DFT results

* monoclinic Ta2Li4S7 [Cm, monoclinic]: DFT (r2SCAN) density 4.13 g/cm³, energy above competing phases 35 meV/atom, cohesive energy 4.56 eV/atom, states at Fermi level 0.15 per eV per atom
* rhombohedral Zn2Os9B8 [R3m, rhombohedral]: DFT-PBE density 15.12 g/cm³, energy above competing phases 33 meV/atom, cohesive energy 6.90 eV/atom, states at Fermi level 0.33 per eV per atom
* monoclinic GaLiSeS [P2_1/c, monoclinic]: DFT-PBE density 3.41 g/cm³, cohesive energy 3.42 eV/atom
* BiScO3 [C2/c]: DFT (r2SCAN) density 7.28 g/cm³, energy above competing phases 25 meV/atom, cohesive energy 5.51 eV/atom
* trigonal barium manganese niobate (Ba3MnNb2O9) [P-3m1, trigonal]: r2SCAN+U density 6.27 g/cm³, energy above competing phases -59 meV/atom; vs expt.: density 6.337 g/cm³ (perovskite, theoretical density from lattice constants)
* monoclinic Mn16Ba7P16 [C2/m, monoclinic]: DFT (r2SCAN) density 4.59 g/cm³, energy above competing phases 21 meV/atom, cohesive energy 4.06 eV/atom, states at Fermi level 0.35 per eV per atom
* tetragonal CrMnRb2O4 [I-4, tetragonal]: DFT (r2SCAN) density 4.19 g/cm³, energy above competing phases 39 meV/atom, cohesive energy 4.43 eV/atom
* EuAuSb [P63/mmc]: DFT (r2SCAN) density 9.68 g/cm³, energy above competing phases -75 meV/atom, cohesive energy 3.71 eV/atom, states at Fermi level 0.13 per eV per atom
* tetragonal WNb2B2 [P4/mbm, tetragonal]: DFT (r2SCAN) density 10.60 g/cm³, energy above competing phases -6 meV/atom, cohesive energy 7.33 eV/atom, states at Fermi level 0.25 per eV per atom
* monoclinic ZnNiMn2As2 [C2, monoclinic]: DFT (r2SCAN) density 6.88 g/cm³, energy above competing phases 150 meV/atom, cohesive energy 3.29 eV/atom, states at Fermi level 0.09 per eV per atom
* hexagonal gadolinium chloride: DFT (r2SCAN) density 4.46 g/cm³, cohesive energy 4.58 eV/atom; vs expt.: density 4.542 g/cm³ (hexagonal, 298 K, X-ray density)
* rhombohedral TlNi3GeS2 [R-3m, rhombohedral]: r2SCAN+rVV10 density 7.98 g/cm³, energy above competing phases 112 meV/atom, cohesive energy 4.20 eV/atom, states at Fermi level 0.59 per eV per atom
* monoclinic potassium molybdate (K2MoO4) [C2/m, monoclinic]: DFT (r2SCAN) density 3.12 g/cm³, energy above competing phases -135 meV/atom, cohesive energy 4.95 eV/atom; vs expt.: density 3.105 g/cm³ (monoclinic, X-ray powder diffraction)
* MgSi(OH)6 [P1]: r2SCAN+rVV10 density 2.71 g/cm³, energy above competing phases 36 meV/atom, cohesive energy 4.47 eV/atom
* BaRuOsO6 [P-6c2]: DFT (r2SCAN) density 6.44 g/cm³, energy above competing phases -1 meV/atom, cohesive energy 5.41 eV/atom
* tetragonal W2MnO4 [I4_1/amd, tetragonal]: r2SCAN+U density 9.25 g/cm³, energy above competing phases 242 meV/atom